DFT results

When the reaction Hf(NMe2)4 → Hf(NMe2)3* + NMe2* (dissociative adsorption) on clean buckled-dimer Ge(100)-p(2×2) (1.28 nm² cell) is calculated with HSE06-D3(BJ)//r2SCAN+rVV10 (remark: r2SCAN+rVV10 missed its lab check on barriers), the surface reaction barrier from the adsorbed reactant, E_act is 0.36 eV, the ETS − E(separated reactants) is -2.61 eV and the activation energy of the reverse reaction is 0.21 eV.
When the reaction Mo(NtBu)2(NMe2)* + H2 → MoH(NtBu)(NHtBu)(NMe2)* on amorphous Si3N4 with 4.3 NH2 and 4.3 NH per nm², carrying the product of N-H* + Mo(NtBu)2(NMe2)2 → N-Mo(NtBu)2(NMe2)* + HNMe2 (2.33 nm² cell) is calculated with r2SCAN+rVV10 (remark: not checked against measurements; its edge-sharing tetrahedra may be unusually reactive; one patch of a glass that a learned potential made; the slab has a lower form), the ETS − EIS, with the adsorbed state as initial state (IS) is 1.23 eV, the energy of the transition state with respect to the separated reactants is 1.13 eV and the ΔE_rxn (separated reactants → adsorbed products) is 0.21 eV.
When the reaction SiH2(g) + H* → SiH3* (insertion in a surface bond) at a surface Si atom on hydrogen-covered silicon (111) surface (1.15 nm² cell) is calculated with r2SCAN+rVV10 (remark: not checked against measurements; no saddle was found), the activation energy relative to the initial point of the path is 0.00 eV.
When the reaction MoO2Cl* + H2 → MoHO2* + HCl on amorphous Ta2O5 with 4.7 OH per nm², carrying the product of O-H* + MoO2Cl2 → O-MoO2Cl* + HCl (1.27 nm² cell) is calculated with HSE06-D3(BJ)//r2SCAN+rVV10 (remark: not checked against measurements; one patch of a glass that a learned potential made; the precursor's own reaction is doubtful; the reference surface relaxed to a lower form; the slab has a lower form), the ETS − EIS, with the adsorbed state as initial state (IS) is 1.43 eV, the energy of the transition state with respect to the separated reactants is 1.32 eV, the ΔE_rxn (separated reactants → adsorbed products) is 0.95 eV, the overall reaction energy, separated reactants to separated products is 1.36 eV and the product desorption energy is 0.41 eV.
When the reaction Si3H8(g) + H* → Si2H5* + SiH4(g) (exchange with a surface group; the molecule's Si atom gives one of its own H atoms to the leaving group, and takes the surface's) at a surface Ge atom next to Ge on hydrogen-covered silicon (001) 2×1 surface (2.36 nm² cell) is calculated with ωB97M-V//r2SCAN+rVV10 with a CCSD(T) cluster correction (remark: not checked against measurements), the surface reaction barrier from the adsorbed reactant, E_act is 2.00 eV, the ETS − E(separated reactants) is 1.38 eV, the barrier for the back reaction of the adsorbed products is 2.28 eV and the maximum uphill energy along the full pathway through desorption, from any state to any later one is 2.00 eV.
When the reaction CH3(g) + H* → CH4(g) (abstraction by a radical) at a surface Al atom on AlN(0001) with adsorbed H (H on three top atoms in four, 1.00 nm² cell) is calculated with ωB97M-V//r2SCAN+rVV10 (remark: r2SCAN+rVV10 missed its lab check on barriers), the surface reaction barrier from the adsorbed reactant, E_act is 0.58 eV, the ETS − E(separated reactants) is -0.48 eV, the barrier for the back reaction of the adsorbed products is 0.97 eV and the maximum uphill energy along the full pathway through desorption, from any state to any later one is 0.60 eV.
We ran RPBE//r2SCAN+rVV10 on the etch step F2(g) → 2 F (near the surface, with no covalent bond to it), with none of the surface's bonds parted, where F isn't free, but shares its unpaired electron with O, 2.0 Å away (the first reaction of F2 near the Si-O back bond of (*O)SiF3; once the site has reacted with 2 HF) on crystalline SiO2 in the α-cristobalite form, (101) face, with 4.9 F atoms/nm² (1.63 nm² cell) (remark: r2SCAN+rVV10 missed its lab check on barriers; a spin crossing wasn't calculated; another bond may react more easily; its electronic state is in doubt) and found that its forward activation barrier starting from the adsorbed reactant is 1.25 eV, its ETS − E_separated reactants is 1.45 eV, its activation energy of the reverse reaction is 0.13 eV and its overall energy barrier (largest energy rise from any state to any later state) is 1.45 eV.
When the reaction H2O(g) → OH* + H* (dissociative adsorption; OH goes to the Si atom and H to the C atom) at two bonded surface atoms (bare Si and bare C) on otherwise H-covered 4H-SiC(11-20) (1.07 nm² cell) is calculated with rev-vdW-DF2//r2SCAN+rVV10 (remark: r2SCAN+rVV10 missed its lab check on barriers), the surface reaction barrier from the adsorbed reactant, E_act is 0.09 eV, the ETS − E(separated reactants) is -0.80 eV and the activation energy of the reverse reaction is 2.93 eV.
We ran ωB97M-V//r2SCAN+rVV10 on the reaction O-Hf(OMe)3* + H2O → O-Hf(OH)(OMe)2* + MeOH (co-reactant's ligand exchange; following O-H* + Hf(OMe)4 → O-Hf(OMe)3* + MeOH; the grafted Hf is bonded to two O of the surface) on hydroxylated m-HfO2(-111) with 2.3 terminal and 2.3 bridging OH groups per nm² (1.31 nm² cell) (remark: r2SCAN+rVV10 missed its lab check on barriers; the barrier may be largely the molecule's release from another site) and found that its surface reaction barrier from the adsorbed reactant, E_act is 1.17 eV, its ETS − E(separated reactants) is -0.16 eV, its barrier for the back reaction of the adsorbed products is 0.40 eV and its maximum uphill energy along the full pathway through desorption, from any state to any later one is 1.45 eV.
When the reaction Ru(dmbd)(CO)3 → C9H9O3Ru* + H* (by C-H scission; Ru(dmbd)(CO)3 = tricarbonyl(2,3-dimethylbutadiene)ruthenium) on bare Co(0001) (0.84 nm² cell) is calculated with optB88-vdW//r2SCAN+rVV10 (remark: r2SCAN+rVV10 missed its lab check on barriers; crowded by its periodic images), the ETS − EIS, with the adsorbed state as initial state (IS) is 0.56 eV and the energy of the transition state with respect to the separated reactants is -1.86 eV.
When the etch step HCl(g) → Cl (on 3 Re) + H (on 3 Re) (HCl breaking its H-Cl bond) on bare Re(0001) (1.05 nm² cell) is calculated with rev-vdW-DF2//r2SCAN+rVV10 (remark: not checked against measurements; the saddle may be that of another motion), the forward activation barrier starting from the adsorbed reactant is 0.01 eV, the ETS − E_separated reactants is -0.30 eV, the activation energy of the reverse reaction is 1.97 eV and the overall energy barrier (largest energy rise from any state to any later state) is 0.01 eV.
We ran r2SCAN+rVV10 on the reaction Ga(CH3)3(g) → Ga(CH3)2* + CH3* (dissociative adsorption; Ga(CH3)2 goes to the As atom and CH3 to the Ga atom) at two bonded surface atoms (bare Ga and bare As) on clean (110)-oriented GaAs surface (1.35 nm² cell) (remark: this method missed its lab check on barriers; a lower path may exist; no saddle was found) and found that its activation energy relative to the initial point of the path is 0.00 eV.
We ran r2SCAN+rVV10 on the reaction Mo(NMe2)4 → C8H23MoN4* + H* (by C-H scission; Mo(NMe2)4 = tetrakis(dimethylamido)molybdenum) on clean (110) surface of tungsten (1.13 nm² cell) (remark: this method missed its lab check on barriers; a lower, reacted state exists; other bonds change too; the adsorbed molecule has a nearly broken bond) and found that its ETS − EIS, with the adsorbed state as initial state (IS) is 0.47 eV.
When the reaction Mg(C5H5)2(g) + NH2* → NH(MgC5H5)* + C5H6(g) (exchange with a surface group; the two bonds swap partners) at a surface Ga atom on H-passivated GaN(0001), except at the reaction site (H on three top atoms in four, a neighbouring Ga bears H, 1.05 nm² cell) is calculated with rev-vdW-DF2//r2SCAN+rVV10 (remark: not checked against measurements; the surface rearranged as it relaxed), the activation barrier relative to an intermediate is 1.86 eV, the ETS − E(separated reactants) is 0.46 eV and the ΔE‡_rev (referenced to an intermediate) is 1.14 eV.
When the reaction aniline → NHPh* + H* (by N-H scission) on hydroxylated hexagonal La2O3(0001), with 10.0 OH per nm² (1.20 nm² cell) is calculated with rev-vdW-DF2//r2SCAN+rVV10 (remark: r2SCAN+rVV10 missed its lab check on barriers; includes a rearrangement of the surface; the slab has a lower form; the surface has many forms, and lower ones may exist), the ETS − EIS, with the adsorbed state as initial state (IS) is 0.34 eV.
When the reaction Ru(chd)(CO)3 → Ru(CO)3* + chd* (with further changes of bonds; Ru(chd)(CO)3 = tricarbonyl(1,3-cyclohexadiene)ruthenium) on bare C54-TiSi2(001) (1.57 nm² cell) is calculated with RPBE//r2SCAN+rVV10 (remark: r2SCAN+rVV10 missed its lab check on barriers; a lower path may exist; includes a rearrangement of the surface; other bonds change too; the adsorbed molecule has a nearly broken bond; the slab has a lower form), the ETS − EIS, with the adsorbed state as initial state (IS) is 0.55 eV.